Calculated properties

Task: estimate the r²SCAN result for Al₄CO₄ (aluminum tetraoxycarbide) in Cmc2₁ (+1% [010] uniaxial strain).
Answer: maximum distance from C to its first-shell neighbors 1.958 Å and average Poisson strain -0.261 %

Q: What does r²SCAN give for Mg2SnGeO6 in R3?
A: The formation energy per atom is -2.36 eV per atom.

Q: What does HSE06 give for BaSrAsI in R3m ((112̄0)-plane biaxial strain: -0.8%) (remark: without LO-TO splitting)?
A: The highest phonon wavenumber at q = 0 (without LO–TO splitting) is 148 1/cm.

Q: What does r²SCAN give for Mg2Ti2Zr in I4/mmm?
A: The cell volume per atom is 20.4 Å³/atom.